{"formula": "Cl on an outer site of S in free-standing monolayer TiS3", "xc": "DFT-HSE06", "remark": "not checked against measurements", "neutral formation energy from Cl₂ gas and α-S [eV]": 0.41}
{"formula": "Co-for-Pd substitution in suspended single-layer penta-PdS₂", "xc": "rev-vdW-DF2", "remark": "not checked against measurements", "formation energy when neutral (from hcp Co and fcc Pd) [eV]": 0.50}
{"formula": "single-atom Ni adsorbate on free-standing puckered GeS monolayer", "xc": "r2SCAN+rVV10", "remark": "the same atoms are lower as another defect; not checked against measurements", "neutral defect formation energy referenced to fcc Ni [eV]": 1.38}
{"formula": "S_Se adjacent to V_Se in the same Se plane, free-standing 2H-WSe₂ single layer", "xc": "DFT-HSE06", "remark": "not checked against measurements", "neutral defect formation energy, μ_S from α-S, μ_Se from solid Se [eV]": 2.53}
{"formula": "Zr on Mo's site beside O on S's site in free-standing monolayer 2H-MoS2", "xc": "r2SCAN+rVV10", "remark": "a lower bound, as the guest's own compounds aren't counted; not checked against measurements", "neutral formation energy E_form (Mo-rich, hcp Zr reference for Zr, gas-phase O₂ reference for O) [eV]": -3.73, "neutral formation energy E_form (S-rich, hcp Zr reference for Zr, gas-phase O₂ reference for O) [eV]": -5.12}
{"formula": "single platinum atom adsorbed on a suspended GaS monolayer", "xc": "r2SCAN+rVV10", "remark": "not checked against measurements", "neutral defect formation energy referenced to fcc Pt [eV]": 2.43}
{"formula": "Al_Sn point defect in suspended monolayer SnO", "xc": "r2SCAN+rVV10", "remark": "a lower bound, as the guest's own compounds aren't counted; not checked against measurements", "formation energy of the neutral defect, Sn-rich, relative to face-centred cubic Al [eV]": -1.34, "formation energy of the neutral defect, O-rich, relative to face-centred cubic Al [eV]": -3.97}
{"formula": "Se-site As in free-standing 1T-HfSe₂ single layer", "xc": "rev-vdW-DF2", "remark": "depends on the cell's size; not checked against measurements", "E_form of the neutral defect relative to elemental solid As and solid Se [eV]": 2.02}
{"formula": "N on Te's site beside N on Te's site in the same plane in free-standing monolayer 2H-MoTe₂", "xc": "rev-vdW-DF2", "remark": "a lower bound, as the guest's own compounds aren't counted; not checked against measurements", "defect formation energy in the neutral charge state, Mo-rich limit, N₂ gas as the N reservoir [eV]": 0.61, "defect formation energy in the neutral charge state, Te-rich limit, N₂ gas as the N reservoir [eV]": 1.14}
{"formula": "Fe on Mo's site beside a vacancy of Se in free-standing monolayer 2H-MoSe2", "xc": "rev-vdW-DF2", "remark": "its spin or shape changed in this method; not checked against measurements", "formation energy when neutral (from bcc Fe, bcc Mo and solid Se) [eV]": 4.18}
{"formula": "an adatom of Ni on free-standing monolayer antimonene (buckled honeycomb)", "xc": "DFT-HSE06", "remark": "a hybrid suits the metal reservoir poorly; not checked against measurements", "neutral defect formation energy referenced to fcc Ni [eV]": 0.73}
{"formula": "an adatom of Cr on free-standing monolayer InSe", "xc": "r2SCAN+rVV10", "remark": "not checked against measurements", "neutral defect formation energy referenced to bcc Cr [eV]": 2.34}
{"formula": "single hydrogen atom adsorbed on a suspended BiOCl monolayer", "xc": "DFT-HSE06", "remark": "the same atoms are lower as another defect; not checked against measurements", "E_f(q = 0), H₂ gas reference [eV]": 2.26}
{"formula": "substitutional Hf on the N site (Hf_N) in freestanding monolayer h-BN", "xc": "r2SCAN+rVV10", "remark": "the same atoms are lower as another defect; depends on the cell's size; a lower bound, as the guest's own compounds aren't counted; not checked against measurements", "E_f(q = 0), B-rich, μ_Hf = μ(hcp Hf) [eV]": 8.13, "E_f(q = 0), N-rich, μ_Hf = μ(hcp Hf) [eV]": 10.82}